Task: estimate the r²SCAN ΔSCF on r²SCAN+rVV10 geometries result for a C atom (in a molecule with no bond to the surface; bonded to 3 H and C) of intact adsorbed EtCOOH on silicon (100) surface (2×1) whose dimers each carry one hydrogen atom and one OH group, with all the groups on the same side of the row (areal coverage of 0.85 per square nanometer) (remark: not checked against measurements; the surface is metastable, as it has a lower form; at best metastable, as a reacted form is lower).
Answer: core-level C 1s binding-energy shift relative to C bonded to 3 H and C in gaseous EtCOOH -1.02 eV, initial-state part of the C 1s shift (relative to C bonded to 3 H and C in gaseous EtCOOH) 0.22 eV and final-state (screening) part of the C 1s shift (relative to C bonded to 3 H and C in gaseous EtCOOH) -1.24 eV

Task: estimate the PBEsol ΔSCF on r²SCAN+rVV10 geometries result for a C atom (bonded to 3 H and C; one of 2 alike) of intact adsorbed Ru(EtCp)2 on bare AlN (10-10) substrate (areal coverage of 0.59 per square nanometer) (remark: not checked against measurements; partly dissociated, with a bond stretched by over 18%).
Answer: core-level C 1s binding-energy shift (relative to C bonded to 3 H and C in gaseous Ru(EtCp)2) 0.03 eV

Task: estimate the r²SCAN ΔSCF on r²SCAN+rVV10 geometries result for a C atom (in a molecule with no bond to the surface; bonded to 3 C and Ru; one of 2 alike) of intact adsorbed Ru(EtCp)2 on hydroxylated monoclinic HfO2(-111), with 2.3 terminal OH and 2.3 bridging OH per nm² (coverage 0.76 per nm²) (remark: not checked against measurements).
Answer: core-level C 1s binding-energy shift (relative to C bonded to 3 C and Ru in gaseous Ru(EtCp)2) -0.22 eV, initial-state part of the C 1s shift (relative to C bonded to 3 C and Ru in gaseous Ru(EtCp)2) 0.56 eV and final-state (screening) part of the C 1s shift (relative to C bonded to 3 C and Ru in gaseous Ru(EtCp)2) -0.78 eV

Q: What does PBEsol ΔSCF on r²SCAN+rVV10 geometries give for a C atom (in C11H13Hf; bonded to 3 H and Hf) of reacted HfCp2Me2 (split into C11H13FHf (with F from the slab, with no bond to the surface) and CH3 (on Si)) on β-Si3N4(0001) with 6.0 F and 6.0 NH per nm² (coverage 0.67 per nm²) (remark: not checked against measurements; other products may be lower)?
A: The core-level C 1s binding-energy shift (relative to C bonded to 3 H and Hf in gaseous HfCp2Me2) is -0.08 eV.

Q: What does r²SCAN ΔSCF on r²SCAN+rVV10 geometries give for a C atom (in C9H24N3Ti; bonded to 3 H and N; C-N 1.44 Å) of reacted Ti(NEtMe)4 (split into C9H24N3Ti (on Si and Ti) and C3H8N (on Ti)) on bare C54-TiSi2(001) (coverage 0.64 per nm²) (remark: not checked against measurements; the thin slab distorts; the surface is metastable, as it has a lower form; other products may be lower)?
A: The core-level C 1s binding-energy shift (relative to C bonded to 3 H and N in gaseous Ti(NEtMe)4, a mean over 4 such atoms, after adding the adsorbate-free surface's work function) is -1.17 eV, the initial-state part of the C 1s shift (relative to C bonded to 3 H and N in gaseous Ti(NEtMe)4, a mean over 4 such atoms, after adding the adsorbate-free surface's work function) is 1.03 eV and the final-state (screening) part of the C 1s shift (relative to C bonded to 3 H and N in gaseous Ti(NEtMe)4, a mean over 4 such atoms, after adding the adsorbate-free surface's work function) is -2.20 eV.

Q: What does PBEsol ΔSCF on r²SCAN+rVV10 geometries give for a C atom (bonded to H, C and Co, and to 3 Cu of the surface) of intact adsorbed dicobalt hexacarbonyl tert-butylacetylene on clean Cu(111) (areal coverage of 0.67 per square nanometer) (remark: not checked against measurements; partly dissociated, with a bond stretched by over 18%)?
A: The core-level C 1s binding-energy shift (relative to C bonded to H, C and 2 Co in gaseous CCTBA, after adding the adsorbate-free surface's work function) is -1.83 eV.

Q: What does r²SCAN ΔSCF on r²SCAN+rVV10 geometries give for a C atom (in C12H21O2Ti; bonded to 3 C and Ti; one of 5 alike) of the adsorbed product of the step O-H* + Ti(C5Me5)(OMe)3 → O-Ti(C5Me5)(OMe)2* + MeOH on hydroxylated anatase TiO<sub>2</sub>(001) surface (4.7 terminal OH/nm²) (areal coverage of 0.78 per square nanometer) (remark: not checked against measurements; the real surface's full reconstruction is left out; the product may have lower forms)?
A: The core-level C 1s binding-energy shift (relative to C bonded to 3 C and Ti in gaseous Ti(C5Me5)(OMe)3) is 0.21 eV, the initial-state part of the C 1s shift (relative to C bonded to 3 C and Ti in gaseous Ti(C5Me5)(OMe)3) is 1.05 eV and the final-state (screening) part of the C 1s shift (relative to C bonded to 3 C and Ti in gaseous Ti(C5Me5)(OMe)3) is -0.84 eV.

Task: estimate the RPBE ΔSCF on r²SCAN+rVV10 geometries result for a C atom (in C3H8N; bonded to 2 H, N and C) of reacted Zr(NEtMe)4 (split into C9H24N3Zr (on Mo and O) and C3H8N (on Mo)) on O-covered Mo(110) (0.50 ML, threefold sites, 2×1) (areal coverage of 0.55 per square nanometer) (remark: not checked against measurements; other products may be lower).
Answer: core-level C 1s binding-energy shift (relative to C bonded to 2 H, N and C in gaseous Zr(NEtMe)4, after adding the adsorbate-free surface's work function) -0.60 eV

Task: estimate the HSE06 ΔSCF result for a C atom (bonded to 4 Si at 1.88 to 1.98 Å; 2.3 Å from the defect's centre; 1.2 Å into the 4H-SiC from the interface at the Si face (0001) of 4H-SiC) at interstitial H (charge -1; 2.5 Å into the 4H-SiC from the interface at the Si face (0001) of 4H-SiC) in a stack of nitrided SiO2 on the polar faces of 4H-SiC (remark: atoms' shifts narrowly missed their lab check; one small model of the interface).
Answer: C 1s CLS vs. the mean BE inside defect-free 4H-SiC -0.36 eV

Task: estimate the r²SCAN ΔSCF on r²SCAN+rVV10 geometries result for a C atom (in C5H15N2Sn; bonded to 3 H and N; one of 4 alike) of the adsorbed product of the step O-H* + SnMe(NMe2)3 → O-SnMe(NMe2)2* + HNMe2 on (0001) face of wurtzite-structure ZnO after hydroxylation, carrying 5.6 OH bridges per nm² (areal coverage of 0.92 per square nanometer) (remark: not checked against measurements; the slab has an unscreened polarization field; the product may have lower forms).
Answer: core-level C 1s binding-energy shift (relative to C bonded to 3 H and N in gaseous SnMe(NMe2)3) -1.96 eV, initial-state part of the C 1s shift (relative to C bonded to 3 H and N in gaseous SnMe(NMe2)3) -1.11 eV and final-state (screening) part of the C 1s shift (relative to C bonded to 3 H and N in gaseous SnMe(NMe2)3) -0.85 eV

Task: estimate the PBEsol ΔSCF on r²SCAN+rVV10 geometries result for a C atom (in C6H14N; bonded to H, N and 2 C; one of 2 alike) of the adsorbed product of the step Ge-H* + SiH3(NiPr2) → Ge-NiPr2* + SiH4 on Ge(100)-(2×1), with one H on each dimer atom (coverage 0.78 per nm²) (remark: not checked against measurements; the product may have lower forms).
Answer: core-level C 1s binding-energy shift (relative to C bonded to H, N and 2 C in gaseous SiH3(NiPr2)) -1.23 eV

Task: estimate the HSE06 ΔSCF on r²SCAN+rVV10 geometries result for a C atom (bonded to 3 H and C) of intact adsorbed EtOH on α-Al<sub>2</sub>O<sub>3</sub> with a hydroxylated (0001) facet carrying terminal OH at 5.1 nm⁻² and bridged OH at 5.1 nm⁻² (areal coverage of 0.73 per square nanometer) (remark: not checked against measurements; a bond of the surface opens).
Answer: C 1s core-level shift relative to C bonded to 3 H and C in gas-phase EtOH 0.67 eV

Task: estimate the RPBE ΔSCF on r²SCAN+rVV10 geometries result for a C atom (bonded to 3 H and C; one of 4 alike) of intact adsorbed SiH2(NEt2)2 on clean (100) facet of the cubic polymorph of TaN (distorted structure) (areal coverage of 0.65 per square nanometer) (remark: not checked against measurements; the thin slab distorts; the surface is metastable, as it has a lower form; the slab is probably too thin, so it may be 0.4 eV off; the hole is probably overscreened in this small cell).
Answer: core-level C 1s binding-energy shift (relative to C bonded to 3 H and C in gaseous SiH2(NEt2)2, after adding the adsorbate-free surface's work function) -0.68 eV

Task: estimate the PBEsol ΔSCF on r²SCAN+rVV10 geometries result for a C atom (in C2H6In; bonded to 3 H and In; one of 2 alike) of the adsorbed product of the step Si-H* + InMe3 → Si-InMe2* + CH4 on Si0.5Ge0.5(100)-(2×1), with one H on each dimer atom (coverage 0.82 per nm²) (remark: not checked against measurements; one random arrangement of the alloy; the product may have lower forms).
Answer: C 1s binding energy shift with respect to C bound to 3 H and one In in gaseous trimethylindium -1.26 eV

Task: estimate the r²SCAN ΔSCF on r²SCAN+rVV10 geometries result for a C atom (bonded to 3 H and Ga; C-Ga 1.96 Å) of intact adsorbed GaMe3 on bare GaAs (110) substrate (areal coverage of 0.74 per square nanometer) (remark: not checked against measurements; at best metastable, as a reacted form is lower).
Answer: C 1s core-level shift relative to C bonded to 3 H and Ga in gas-phase GaMe3 -1.41 eV, C 1s initial-state shift with respect to C bound to 3 H and Ga in the gas-phase GaMe3 molecule 0.07 eV and final-state relaxation contribution to the C 1s BE shift with respect to the C atom bonded to 3 H and Ga in the gas-phase TMG molecule -1.48 eV

Task: estimate the r²SCAN ΔSCF on r²SCAN+rVV10 geometries result for a C atom (bonded to 3 H and N; one of 10 alike) of intact adsorbed Ta(NMe2)5 on OH-terminated amorphous InGaZnO<sub>4</sub> (6.9 OH nm⁻²) (areal coverage of 0.86 per square nanometer) (remark: not checked against measurements; one small patch, and a learned potential made the glass; the surface is metastable, as it has a lower form; at best metastable, as a reacted form is lower).
Answer: ΔE<sub>b</sub> C 1s relative to C bonded to 3 H and N in PDMAT vapor -0.77 eV and initial-state part of the C 1s shift (relative to C bonded to 3 H and N in gaseous Ta(NMe2)5) 0.42 eV

Q: What does r²SCAN ΔSCF on r²SCAN+rVV10 geometries give for a C atom (in C6H8Ru; bonded to 2 H and 2 C; one of 2 alike) of reacted (benzene)(1,3-cyclohexadiene)ruthenium (split into C6H8Ru (on O and Ru) and C6H6 (with no bond to the surface)) on (2×2)-O/Ru(0001) (0.25 ML, hcp hollow) (areal coverage of 0.99 per square nanometer) (remark: not checked against measurements; other products may be lower)?
A: The core-level C 1s binding-energy shift (relative to C bonded to 2 H and 2 C in gaseous Ru(C6H6)(chd), after adding the adsorbate-free surface's work function) is 0.35 eV, the initial-state part of the C 1s shift (relative to C bonded to 2 H and 2 C in gaseous Ru(C6H6)(chd), after adding the adsorbate-free surface's work function) is 2.01 eV and the final-state (screening) part of the C 1s shift (relative to C bonded to 2 H and 2 C in gaseous Ru(C6H6)(chd), after adding the adsorbate-free surface's work function) is -1.66 eV.

Q: What does r²SCAN ΔSCF on r²SCAN+rVV10 geometries give for a C atom (bonded to 3 H and N; one of 4 alike) of intact adsorbed SiMe2(NMe2)2 on (101) facet of SiO<sub>2</sub> in the α-cristobalite phase capped with 4.9 F per nm² (areal coverage of 0.61 per square nanometer) (remark: not checked against measurements)?
A: The C 1s core-electron binding energy shift (ΔCEBE) from C with 3 H and one N as bonded neighbors in an isolated Me2Si(NMe2)2 molecule is 0.85 eV, the C 1s BE shift (initial-state only, vs. C bound to 3 H and N in (Me2N)2SiMe2 gas) is 1.62 eV and the final-state (FS) component of the C 1s core-electron binding energy shift from C coordinated by 3 H and one N in gas-phase bis(dimethylamino)dimethylsilane (BDMADMS) is -0.77 eV.

Task: estimate the PBEsol ΔSCF on r²SCAN+rVV10 geometries result for a C atom (in C5H7O2; bonded to H and 2 C) of reacted acetylacetone (enol) (split into C5H7O2 (on La) and H (on O)) on La<sub>2</sub>O<sub>3</sub>(0001) (hexagonal, hydroxylated, 10.0 OH/nm²) (areal coverage of 0.83 per square nanometer) (remark: not checked against measurements; one of several forms of this termination; the surface is metastable, as it has a lower form; other products may be lower; a little less sure, as it converged slowly).
Answer: ΔBE(C 1s) vs. C bonded to H and 2 C in Hacac(g) -2.05 eV

Q: What does HSE06 ΔSCF on r²SCAN+rVV10 geometries give for a C atom (in C2H3O2; bonded to 2 O and C) of reacted acetic acid (split into C2H3O2 (on Y) and H (on O)) on fluorinated bixbyite Y<sub>2</sub>O<sub>3</sub>(111) surface (3.1 bridging F/nm²) (areal coverage of 0.52 per square nanometer) (remark: not checked against measurements; other products may be lower; less sure, as electrons probably drifted into a level that the hole pulls down)?
A: The C 1s core-level shift (CLS) from the line of C with bonds to 2 O and to C in gas-phase AcOH is -1.64 eV.

Q: What does RPBE ΔSCF on r²SCAN+rVV10 geometries give for a C atom (in CH3O; bonded to 3 H and O) of reacted MeOH (split into CH3O (on Ti) and H (on Ti)) on bare Ti(0001) (coverage 0.84 per nm²) (remark: not checked against measurements; other products may be lower)?
A: The core-level C 1s binding-energy shift (relative to C bonded to 3 H and O in gaseous MeOH, after adding the adsorbate-free surface's work function) is -1.74 eV.

Task: estimate the PBEsol ΔSCF on r²SCAN+rVV10 geometries result for a C atom (in CO; bonded to O, and to 3 Pt of the surface) of the adsorbed product of the step Ni(CO)4 → Ni(CO)3* + CO* on clean Pt(111) (areal coverage of 0.94 per square nanometer) (remark: not checked against measurements; the program warned about the relaxation's electronic state; the product may have lower forms).
Answer: C 1s BE shift (adsorbate-free surface WF added, ref. C bound to O and Ni in Ni(CO)<sub>4</sub> gas) -2.29 eV

Q: What does r²SCAN ΔSCF on r²SCAN+rVV10 geometries give for a C atom (in C9H24N3Zr; bonded to 3 H and C; one of 3 alike) of the adsorbed product of the step O-H* + Zr(NEtMe)4 → O-Zr(NEtMe)3* + HNEtMe on amorphous Ta2O5 with 4.7 OH per nm² (coverage 0.79 per nm²) (remark: not checked against measurements; one small patch, and a learned potential made the glass; the surface is metastable, as it has a lower form; the product may have lower forms)?
A: The C 1s BE shift relative to C bonded to 3 H and C in isolated gas-phase TEMAZ is -0.70 eV, the initial-state part of the C 1s shift (relative to C bonded to 3 H and C in gaseous Zr(NEtMe)4) is 0.22 eV and the final-state (screening) part of the C 1s shift (relative to C bonded to 3 H and C in gaseous Zr(NEtMe)4) is -0.92 eV.

Task: estimate the PBEsol ΔSCF on r²SCAN+rVV10 geometries result for a C atom (bonded to H and 2 C; one of 4 alike) of intact adsorbed ZrCp(NMe2)3 on Si-terminated bare CoSi<sub>2</sub>(111) surface (outermost trilayer Si-Co-Si) (areal coverage of 0.91 per square nanometer) (remark: not checked against measurements; partly dissociated, with a bond stretched by over 18%; the hole is probably overscreened in this small cell; a charge-transfer final state, so the main line may lie higher).
Answer: core-level C 1s binding-energy shift (relative to C bonded to H, 2 C and Zr in gaseous ZrCp(NMe2)3, after adding the adsorbate-free surface's work function) -0.73 eV